Calculated properties

formula, symmetry, case, method, work function [eV]
Sr2Ni4GeSi, P-3m1, "(10-10) surface, 7.0 Å film", GAM, 3.22
Ca2Zn3In intermetallic, Cm, "(0 1 0)-oriented surface, 9.1 Å film", optPBE-vdW, 3.76
YAgSn intermetallic, -, "thin film exposing the (10-10) face, about 8 Å thick, with Cd for the outermost Ag", DFT-PBEsol, 4.55
HfNbSn, I4/mmm, "(001) surface, 7.6 Å film", DFT (LDA), 4.49